Simulation summary

[PBEsol (partly with r²SCAN force constants) + T-matrix and Boltzmann transport] 4H-SiC (P63mc), P on Si's site, 4H polytype, quasi-cubic (k) Si site, charge +1, no free-carrier scattering, 1e20 defects/cm³ (remark: the same calculation in r2SCAN missed its lab check on dopants that give free carriers; the defect's scattering is probably a little low): mean phonon-defect scattering rate from the force-constant change alone (2 THz) = 0.0039 ns⁻¹, mean phonon-defect scattering rate from the force-constant change alone (3 THz) = 0.022 ns⁻¹, mean phonon-defect scattering rate from the force-constant change alone (4 THz) = 0.082 ns⁻¹, mean phonon-defect scattering rate from the force-constant change alone (6 THz) = 0.70 ns⁻¹, mean phonon-defect scattering rate from the force-constant change alone (8 THz) = 4.8 ns⁻¹, mean phonon-defect scattering rate from the force-constant change alone (12 THz) = 10 ns⁻¹
[r2SCAN meta-GGA] amorphous multicomponent oxide with In, Ga and Zn cations in a mole ratio of 2:1:1, O atom (bonded to 3 In and 1 Zn; 3.25 Å from the defect) at an O vacancy holding one H (charge -1; as H on metal; the missing O was bonded to 4 In; nearest metals In at 1.9 Å, In at 2.4 Å, In at 2.7 Å, In at 2.9 Å and In at 3.5 Å) (remark: not checked against measurements; a learned potential made the glass; it may ionize in a larger cell; metals trap two of the electrons, and in HSE06 such forms are almost never as stable as charge +1; without the cell's charged background, about 0.2 eV higher per unit of positive charge; with the core hole its sign may differ): initial-state O 1s binding-energy shift (relative to its element's mean in the defect-free film) = 0.31 eV, initial-state O 1s binding-energy shift (relative to the same atom without the defect) = 0.05 eV
[GGA-PBEsol] N at the coincidence interface of Rh(111) with bcc Ta(110), 0.75 nm² of interface per solute atom, supercell with 6:5 surface cells, rotation angle 19.5°, in-plane strains in Ta of -0.4% and -2.4% (remark: not checked against measurements; an idealized interface, with no sites tried inside the Ta): segregation energy from an interstitial site in bulk Rh (negative if bound) (most stable site) = -3.35 eV
[HSE06 ΔSCF on r²SCAN+rVV10 geometries] bare a-InGaZnO4, C atom (bonded to 3 C and Ru; one of 2 alike) of intact adsorbed Ru(EtCp)2, surface coverage 0.86 nm⁻² (remark: not checked against measurements; one small patch, and a learned potential made the glass; a bond of the surface opens): core-level C 1s binding-energy shift (relative to C bonded to 3 C and Ru in gaseous Ru(EtCp)2) = 1.44 eV
[GGA-PBEsol] Ni-substituted polar orthorhombic HfO2 with Ni on 9.38% of cation sites and 4.69% of the O sites vacant to compensate it, zero stress, single Hf29Ni3O61 SQS, lowest-energy unconstrained switching path found, 32 f.u. reversed (remark: not checked against measurements; its saddle is one of uniform reversal): switching barrier = 32.4 meV per formula unit
[HSE06 hybrid DFT] oxygen atom at a regular site near the amorphous Al2O3/amorphous InGa3Zn2O8 interface, 1.2 Å into the amorphous Al2O3 from interface 2, total charge +1, reaction: O-H → H on another O, sought towards the channel's middle (remark: one path at one site in one model; not checked against measurements): forward barrier = 0.90 eV
[HSE06 hybrid DFT] 2H-MoTe2 (monolayer, free-standing), defect: OH_Te (remark: the same atoms are lower as another defect; such sites, shapes and spins missed their lab check): net spin moment (charge +1) = 0.0 μB
[ωB97X-D3(BJ)] pre-reaction complex for the gas-phase reaction MoOCl4 + SiF(OH)(OSiH3)2 → MoO(OSiF(OSiH3)2)Cl3 + HCl, singlet; second reactant: a molecular model of a silanol beside a fluoride; surface modeled: silica: Mo-Cl distance (bond that the reaction breaks) = 2.30 Å, Mo-Cl Mayer bond order (bond that the reaction breaks) = 1.05, H-O distance (bond that the reaction breaks) = 0.97 Å, H-O Mayer bond order (bond that the reaction breaks) = 0.90, Mo-O distance (bond that the reaction forms) = 2.42 Å, Mo-O Mayer bond order (bond that the reaction forms) = 0.20
[r²SCAN-D4//PBE0-D3(BJ)] gas-phase reaction HfHCl3 → HfHCl2 + Cl (remark: not checked against measurements): bond dissociation enthalpy at 298 K = 525.0 kJ/mol
[r²SCAN + Landauer transport] Σ41 (910)[001] symmetric tilt grain boundary in bcc Mo (remark: this method missed its lab check; may depend on the cell's size; may not be converged): specific resistance = 0.375 fΩ m², mean electron reflection probability = 31.7 %, Landauer conductance per area = 0.8449 ×10¹⁵ S/m²
[r2SCAN meta-GGA] cubic Ni3Si (nickel silicide) (Pm-3m, #221), F bound to the Ni vacancy, F coordinated by 1 Si and 2 Ni, vacancy formation energy included, F referenced to F2 gas and removed Ni to elemental Ni (remark: not checked against measurements): solution energy (without zero-point energy) = 1.04 eV, solution energy (with zero-point energy) = 1.06 eV
[GGA-PBEsol] Pd 4-atom cluster supported on TiN(111) with a complete NH layer occupying the next layer of N sites, adsorption only, no surface reaction (remark: the same calculation in r2SCAN+rVV10 missed its lab check; a lower flat form between the capping groups may have been missed; an idealized termination): energy of the heaped or upright form less the flat-lying form = -1.19 eV
[RPBE//r²SCAN+rVV10] F-covered Ru(0001) at a coverage of 4.0 F atoms/nm², starting from the clean surface, reaction HF(g) → F(surface) + 1/2 H2(g), 0.76 nm² surface cell (remark: r2SCAN+rVV10 missed its lab check): mean reaction energy (from zero up to this coverage) = -0.04 eV
[r²SCAN on r²SCAN+rVV10 geometries] O vacancy at the 180° domain wall on (100) in polar orthorhombic (Pca2₁) HfO2, with the tetragonal pattern reversed and the polar layers in register, charge +1, defect at (0.25, 0.75, 0.25) of the non-polar parent's cell, 3-fold O site, one defect per 51 Å² of wall (remark: not checked against measurements; the wall slides freely from some places; uncorrected for its images' field, which can attract the wall): binding energy to the wall (positive if they attract) = 0.596 eV
[scalar-relativistic r²SCAN] B + Zr system (two neutral atoms in free space), lowest state found, positive when the dipole vector (− to +) points toward Zr: dipole moment (1.5 Å apart) = 5.84 D, dipole moment (1.6 Å apart) = 6.13 D, dipole moment (1.8 Å apart) = 3.60 D
[PBEsol ΔSCF on r²SCAN+rVV10 geometries] gaseous isopropanol (iPrOH), C atom (bonded to H, O and 2 C), single molecule in vacuum: core-level C 1s binding energy (from the vacuum level, calibrated to one measured line) = 292.31 eV, core-level C 1s binding-energy shift (relative to C bonded to 4 H in gaseous CH4) = 1.47 eV